DFT results

| Compound | Case | Functional | Remark | Neutral F removal energy at frozen geometry [eV] |
|---|---|---|---|---|
| Si(111) with one Si-H bond per outermost atom, of which 0.9 per nm² are converted to Si-F | recoil ejection of F from the surface, F knocked outward at 0° to the surface normal, no atom higher, 1 F-Si bond to the substrate, 1.15 nm² supercell at 0 K | HSE06 on r²SCAN geometries | the same calculation in r2SCAN missed its lab check on differences between elements' cohesive energies | 5.71 |